## MgRu$_{6}$As$_{4}$ (P$\bar{6}$m2)
vdW-DF-cx results
N(E) within ~0.4 eV of E$_{F}$: 0.673 states/eV per atom

## EuFe2Si2 (I4/mmm), (101) surface, 10.9 Å film
DFT-PBEsol results
avg. NN distance r$_{NN}$: 2.352 Å
extent of the slab's atomic coordinates along the surface normal: 10.11 Å
shortest interatomic distance: 2.203 Å

## Mn$_{3}$ZnF$_{8}$ (C222), neutral $\mathrm{Vac_{F}}$ (site 1 of 3), supercell size: 36 atoms, reference: pure elements
DFT-PBEsol results
remark: not the ground state
formation energy: 5.1 eV

## ordered GaP$_{0.5}$Sb$_{0.5}$ (Cm)
DFT-r2SCAN results
heat of formation: -0.3 eV atom⁻¹

## Be3HgTe3S (R3m)
DFT-r2SCAN results
transverse wave speed c$_{T}$ in a polycrystalline solid: 2.312 km/s
Debye temperature derived from elastic moduli: 268.5 K

## CuNi3Al6 (Amm2)
rev-vdW-DF2 results
remark: doubtful: it includes the strain energy of another functional's geometry
heat of formation: -0.4 eV atom⁻¹

## CaZnGe (11$\bar{2}$0) (P6$_{3}$/mmc), 6.4 Å thick film
HSE12 results
theoretical energy band gap: 0.0 eV

## Ru$_{3}$NiAl$_{6}$ (010) (Amm2), 4.3 Å thick film
DFT-r2SCAN results
surface energy γ: 2.0 J m⁻²

## HgZn2Te3 (Pm)
DFT-PBEsol results
theoretical largest energy gap near the Fermi level: 0.375 eV
theoretical HOMO-LUMO gap: 0.375 eV

## Ni$_{2}$SnSb (11$\bar{2}$0) (P$\bar{6}$m2), 7.8 Å thick film
DFT (LDA) results
E$_{vac}$ − E$_{F}$: 4.9 eV

## Mg3Zn8Ga (Cm), neutral Mg vacancy (next to 1 Ga, 3 Mg and 12 Zn), 36-atom cell
DFT (LDA) results
N(E) within ~0.4 eV of E$_{F}$: 0.294 states/eV per atom

## ordered In$_{0.5}$Al$_{0.5}$N (010) (Pna2$_{1}$), 10.0 Å thick film
TPSS results
remark: doubtful: it includes the strain energy of another functional's geometry
surface energy γ: 1.8 J m⁻²

## Heusler MnCo$_{2}$Si (Fm$\bar{3}$m), $\mathrm{Ca_{Co}}$, on 1 of 16 sublattice sites
DFT-PBEsol results
N(E) within ~0.4 eV of E$_{F}$: 0.395 states/eV per atom
spin polarization near the Fermi level: 50.24 %
net μ$_{spin}$ per cell: 39 μB
maximum spin magnetic moment on a single atom: 3.021 μB

## SrMn2F6 (P-31m), (10-11) surface, 7.0 Å film
r²SCAN+rVV10 results
total magnetic moment per atom: 1.1 Bohr magnetons per atom

## WIr3 (Pm-3m), Ta substituting for W, 1 in 8
WC results
N(E) within ~0.4 eV of E$_{F}$: 0.699 states/eV per atom

## TiPtPdAu (100) (I$\bar{4}$m2), 3.9 Å thick film
DFT-PBEsol results
N(E) within ~0.2 eV of E$_{F}$: 0.954 states/eV per atom